Computed values

Calculations on the tetragonal CaHfIr (100) surface (P4/nmm) (11.2 Å thin film) with PBEsol yield a surface energy σ of 1.35 J m⁻².
Calculations on the tetragonal AgCu₉ (101) surface (P4/mmm) (7.7 Å thin film) with HSE06 (remark: doubtful: it includes the strain energy of another functional's geometry) yield a surface energy σ of 1.39 J m⁻².
With MACE-MPA-0 (machine-learned potential), we obtain for the trigonal InGaTe (11-20) surface (P3m1) (6.2 Å thin film) a surface energy σ of 0.24 J m⁻².
Calculations on the tetragonal Rh₄Cu (110) surface (I4/m) (8.4 Å thin film) with r2SCAN yield a surface energy σ of 2.70 J m⁻².
Calculations on the (100) surface of Cs2TlSb (Imm2) (6.9 Å film) with r2SCAN yield a surface energy σ of 0.29 J m⁻².
With LDA, we obtain for the (001) surface of Ba3Pd4Zn4 (I-43m) (7.9 Å film) (remark: doubtful: it includes the strain energy of another functional's geometry) a surface energy σ of 0.96 J m⁻².
Calculations on the tetragonal AgCuZn₂ (100) surface (I-4m2) (3.7 Å thin film) with PBEsol yield a surface energy σ of 1.30 J m⁻².
With HSE06, we obtain for the orthorhombic LaSn (001) surface (Cmcm) (11.0 Å thin film) (remark: doubtful: it includes the strain energy of another functional's geometry) a surface energy σ of 0.83 J m⁻².
With HISS, we obtain for the tetragonal Cd₃SnSe₄ (100) surface (I-42m) (6.2 Å thin film) (remark: doubtful: it includes the strain energy of another functional's geometry) a surface energy σ of 0.51 J m⁻².
With r2SCAN, we obtain for the (010) surface of Pb5CdSe6 (C2/m) (19.1 Å film) a surface energy σ of 0.40 J m⁻².
With PBEsol, we obtain for the monoclinic InAl₂As₃ (010) surface (Cc) (18.5 Å thin film) a surface energy σ of 0.69 J m⁻².
Calculations on the hexagonal Ca₃ZnAl₃Sn₂ (10-10) surface (P-62m) (18.8 Å thin film) with LDA (remark: doubtful: it includes the strain energy of another functional's geometry) yield a surface energy σ of 0.94 J m⁻².